DFT results

crystal; space group; method; p-type doping limit above G0W0's valence-band top [eV]; n-type doping limit below G0W0's conduction-band bottom [eV]
MgGeP2; I-42d; r2SCAN+rVV10 for the defects, against the other code's G0W0 band edges; 0.77; -0.02